Simulation summary

α-cristobalite SiO2(101) slab with 4.9 single Si–OH groups per square nanometer of surface, reaction O-H* + Nb(OEt)5 → O-Nb(OEt)4* + EtOH (first ligand exchange), calculated in a cell of 1.63 square nanometers | r²SCAN+rVV10 (remark: this method missed its lab check on barriers) | ΔE‡ relative to the adsorbed reactants 0.03 eV | energy of the activated complex with the isolated reactants taken as zero -1.57 eV | transition-state energy relative to the adsorbed products 0.39 eV | effective barrier with desorption included (largest climb from any state to a later one along the reaction path) 1.03 eV